Simulation summary

Formula  Space group  Case  Theory  Remark  Formation energy with the Fermi level at midgap [eV]
cesium magnesium hydride Cs4Mg3H10  Cmce, no. 64  Ba_Cs center, site 8f at 0 0.05 0.36, in equilibrium with the phases into which the crystal would decompose  r²SCAN with HSE06 band edges  further charges may be stable  -0.43